Within HSE06 on r2SCAN+rVV10 geometries, a stack of α-In2Se3-type In2S3 (fourfold side down), α-In2Se3-type In2S3 (fourfold side up) and α-In2Se3-type In2S3 (fourfold side up) (bottom to top) in AbBcA BaCcB CbAaC stacking (site letters run upward through the stack, cations lowercase and anions uppercase) (remark: not checked against measurements) is found to have a difference in mean electrostatic potential at the atomic sites (layer 2 minus layer 1, counted from the bottom) of 9.1 mV and a difference in mean electrostatic potential at the atomic sites (layer 3 minus layer 2, counted from the bottom) of 1675.8 mV.
Within DFT (LDA), monoclinic P21/c HfO2 with 6.25% cation-site In doping and 1.56% of O sites vacant for charge compensation (Hf30In2O63 SQS supercell, one configuration, matched to the polar phase's (001) plane at 0% biaxial strain, own lowest-energy orientation) (remark: not checked against measurements) is found to have a calculated energy band gap (counting any defect levels) of 3.4 eV.
The band of the rock of NH2 bonded to Si (7 modes per cell) at the reacting site before the step N-H* + MoCl5 → N-MoCl4* + HCl on β-Si3N4(0001) (NH2: 6.0 nm⁻², NH: 6.0 nm⁻²) (in-plane cell area of 1.5 nm²) was studied in rev-vdW-DF2 (remark: such values missed their lab check in r2SCAN+rVV10), where its intensity-weighted band center in the harmonic approximation equals 853 1/cm.
Within ωB97M-V//ωB97X-D3(BJ), Co⁻ formation from gaseous Co(OH) by electron attachment with loss of neutral OH (remark: not checked against measurements; spin-contaminated) is found to have an E_th (thermochemical, 0 K) of 2.76 eV.